DFT results

non-crystalline In-Ga oxide of metal composition In:Ga = 2:1, O atom (bonded to 3 In and 1 Ga at 1.89 to 2.44 Å), no defects, quench #7
functional: r2SCAN with semicore states
remark: such values missed their lab check; a learned potential made the glass; the sign means little, as η is near 1
¹⁷O C_Q: -2.31 MHz

shorted Zn₀.₆₇Mg₀.₃₃O thin-film capacitor (wurtzite structure, (0001) orientation) with TiB₂(0001) electrodes terminated by titanium, 8 cation planes thick, ordered alloy with zigzag chains of the rarer cation, AlB2-type TiB2 strained to fit the film, single domain, planes counted from the interface that the polarization points away from
functional: r2SCAN+rVV10
remark: not checked against measurements; the electrode is strained by up to 7.3%; an interface reacted
out-of-plane polar off-centering of cations relative to anions in cation plane 1: 1.09 angstrom
out-of-plane polar off-centering of cations relative to anions in cation plane 2: 0.71 angstrom
out-of-plane polar off-centering of cations relative to anions in cation plane 3: 0.66 angstrom
out-of-plane polar off-centering of cations relative to anions in cation plane 4: 0.64 angstrom
out-of-plane polar off-centering of cations relative to anions in cation plane 5: 0.64 angstrom
out-of-plane polar off-centering of cations relative to anions in cation plane 6: 0.64 angstrom

Hf₀.₅Zr₀.₅O₂ in the polar orthorhombic Pca2_1 structure with La replacing 6.25% and Ce replacing 3.12% of the cations, charge-balanced by vacancies on 1.56% of the O sites, cell relaxed to zero stress, single Zr₁₅Hf₁₄La₂CeO₆₃ SQS, all units switched together via the tetragonal structure
functional: GGA-PBEsol
remark: the same calculation in r2SCAN+rVV10 missed its lab check; the tetragonal structure is distorted; real films switch at far lower fields
intrinsic coercive field for forward switching, from the steepest slope of the energy path: 14.4 MV/cm
backward intrinsic coercive field (maximum-slope estimate from the switching path): 9.4 MV/cm

diamond (C), Li at a substitutional site, charge 0, spin 3/2, about C3v symmetry, nucleus: C with 4 C at 1.49 to 1.55 Å, 4.16 Å from the atom with the most spin, mean of 3 alike
functional: HSE
smallest-magnitude principal component of the carbon-13 HFC tensor: -2.92 MHz
middle principal component of the carbon-13 HFC tensor (ordered by magnitude): -5.13 MHz
¹³C hyperfine principal value A_zz (largest in magnitude): -5.68 MHz
core-polarization contribution to the ¹³C isotropic hyperfine coupling constant: 0.07 MHz

interstitial O₂ molecule in amorphous In-Ga-Zn oxide (In:Ga:Zn = 1:4:1)
functional: HISS
remark: a learned potential made the glass; not checked against measurements, and a related check on crystals missed
standard deviation of the effective correlation energy (U) for sites next to voids: 0.49 eV

Se-substituted InGaZnO₄ (R3m, 11.1% of the Ga sublattice, 1.4×10²¹ cm⁻³), Ga and Zn ordered into separate layers, periodic C_1h impurity centers in the neutral charge state, lattice vectors from r2SCAN before doping, SOC off
functional: TASK on r2SCAN geometries
remark: not checked against measurements; another form is close in energy, and other methods may prefer it
relative conduction band velocity at E_F assuming one electron per dopant (doped over undoped, with the dopant-array band-folding correction): 0.93
spectral weight retained by the unfolded CB at the energy that one electron per dopant would fill it to: 84 %
relative Se weight in conduction-band states at the one-electron-per-dopant filling level: 2.9 %
projected weight of the undoped conduction band on the atom to be replaced, at the level one electron per dopant would reach: 2.1 %

SiO₂/4H-SiC(1-100), C atom (bonded to 4 Si at 1.84 to 1.89 Å; 1.9 Å from the defect's centre; 0.3 Å into the 4H-SiC from the interface) at a Si dangling bond (backed by three C) (charge 0; spin moment 1 μB; 0.3 Å into the 4H-SiC from the interface) in a stack
functional: r2SCAN ΔSCF on HSE06 geometries
remark: atoms' shifts narrowly missed their lab check; one small model of the interface; the mean of any spin-split line
C 1s BE shift (reference: mean peak position inside defect-free 4H-SiC): 0.17 eV

first intermediate in the aqueous cleavage of the Sn-O bond of Sn(OH)-OSnOH (a cluster model of SnO) by H₂O₂ (keeping its O-O bond), 3 further explicit waters, etchant at 1 mol/L, a path on which the metal first binds the new group; at this point: with the bond whole and a new group other than water on the metal
functional: ωB97M-V/SMD//B3LYP-D4
Wiberg bond order (WBO) of the tin–oxygen bond to the leaving group: 0.45
intrinsic atomic orbital partial charge on the central tin atom: 1.08 e
IAO charge on the leaving O: -0.87 e

surface reaction Si₂H₆* + Br* ⟶ SiH₃SiH₂* + HBr* over Si-terminated NbSi₂(10-12) with 6.5 nm⁻² of preadsorbed Br, slab cell with a surface area of 1.53 nm²
functional: RPBE//rev-vdW-DF2
remark: not checked against measurements; the surface itself rearranges; an adsorbed state may be short-lived; the layer rearranges into a higher form than its reference, and a lower one may exist
reaction energy with each species adsorbed separately: 0.40 eV

polar orthorhombic (Pca21) Hf₀.₅Zr₀.₅O₂ with Gd on 12.5% of the cation sites and compensating vacancies on 3.12% of the O sites, (001) thin film, in-plane biaxial strain 0%, one Hf₁₄Zr₁₄Gd₄O₆₂ quasirandom supercell, homogeneous ferroelectric switching along the Pbcm path in which O²⁻ penetrates the cation planes
functional: HSE06 on r2SCAN+rVV10 geometries
remark: 4f levels left out
calculated E_g (at the transition state): 4.75 eV

wurtzite BeO (P6₃mc), substitutional Fe impurity at the Be site
functional: HSE
remark: less sure for a partly filled d or f shell; a charge may not be stable; the host's gap may be too narrow; this method missed its lab check
(3−/2−) CTL above the VBM: 9.36 eV
(3−/2−) CTL below the CBM: 0.21 eV

additional rhodium atom in the amorphous LaAlO₃ matrix, in the +3 charge state, mean over the most stable site of each cell
functional: r²SCAN
remark: a learned potential made the glass
Bader charge of Rh: 1.24 e
net spin magnetization: 1 Bohr magnetons

Nb₄N₃ (niobium nitride) (I4/mmm), vacancy-mediated migration of vanadium, substitutional on the Nb site, paired with V_Nb
functional: PBEsol on r2SCAN geometries
remark: the same calculation in r2SCAN missed its lab check
E_a for diffusion at constant c_v: 3.19 eV

reaction Ti(C₆H₆)₂* → Ti(C₆H₆)* + C₆H₆* on Si/Ti-terminated C54-TiSi₂(131) (axes a < b < c)
functional: RPBE//rev-vdW-DF2
remark: this method puts whole depositions too far uphill
reaction energy with each species adsorbed separately: -1.34 eV

wurtzite AlN, complex formed by a substitutional Zn impurity at the Al site and a substitutional Ge impurity at the Al site, charge -1, spin 1/2, about C1 symmetry, nucleus: Al with 4 N at 1.84 to 1.90 Å, 3.21 Å from the atom with the most spin
functional: r2SCAN on HSE06 geometries
remark: this charge is never the stable one
aluminum-27 nuclear quadrupole coupling eQV_zz/h: -4.24 MHz
local spin population from Voronoi analysis: 0.015 electrons

cubic Y₂O₃, complex formed by a substitutional Ge impurity at the Y site and a substitutional Ca impurity at the Y site, charge +1, spin 1/2, on the Y site with 6 O at a mean 2.28 Å and the Y site with 6 O at a mean 2.28 Å, about C1 symmetry, nucleus: O with 4 Y at 2.20 to 2.36 Å, 2.75 Å from the atom with the most spin
functional: HSE
¹⁷O isotropic hyperfine coupling constant: -13.3 MHz
electron–nuclear dipolar coupling constant T for ¹⁷O (A∥ = A_iso + 2T): -10.7 MHz
¹⁷O NQCC: 0.93 MHz
nuclear quadrupole coupling asymmetry η: 0.62
local spin population from Voronoi analysis: 0.060 electrons
s-orbital spin population in the atom's PAW sphere: 0.002 electrons